Compound, Symmetry, System, Functional, Remark, Result
GaN(0001) with three F for every four top Ga atoms and adsorbed O₃, -, "coverage 0.95 × 10¹⁴ cm⁻², molecular state", r2SCAN+rVV10, "the gap nearly closes, so it's sensitive to the cell and method; the slab has an unscreened polarization field; a bond of the surface opens", "deformation energy of the surface 1.19 eV; adsorbate distortion energy 0.41 eV; interaction energy between the deformed adsorbate and the deformed surface -2.87 eV; E_ads,nl (nonlocal dispersion part of the adsorption energy) -0.31 eV; change in zero-point vibrational energy on adsorption 0.05 eV; highest harmonic wavenumber of the adsorbate 1078 cm^-1"
hafnon (HfSiO₄), -, "F_{O}–Vac_{O} center, charge -2, spin 1/2, about Cs symmetry, nucleus: O with 1 Si at 1.62 Å and 2 Hf at 2.11 to 2.25 Å, 3.91 Å from the atom with the most spin, mean of 2 alike", DD-PBE0 on HSE06 geometries, "the sign means little, as η is near 1", ¹⁷O NQCC 2.59 MHz
second transition state in the aqueous cleavage of the Si-N bond of Si(NH₂)₃-NH₂ (a cluster model of silicon nitride) by water, -, "1 further explicit water, in pure water, associative path; at this point: Si-N breaks", ωB97M-V/SMD//B3LYP-D4, -, Wiberg bond index of the Si–N bond to the leaving group 0.15; IAO charge on the central Si atom 1.77 e; IAO atomic charge on the departing N atom -0.83 e
4H-SiC, "P6₃mc, no. 186", "complex of vanadium incorporated on the silicon sublattice and hydrogen at an interstitial site, 4H polytype, charge 0, spin 1, on the quasi-cubic site of Si, about Cs symmetry, nucleus: H with 1 C at 1.11 Å and 1 V at 1.74 Å, part of the defect, 1.74 Å from the atom with the most spin", DD-PBE0 on HSE06 geometries, -, ¹H isotropic hyperfine coupling constant -4.76 MHz; ¹H anisotropic hyperfine constant b (A∥ = a + 2b) 14.5 MHz; spin density integrated over the atom's Voronoi cell 0.087 electrons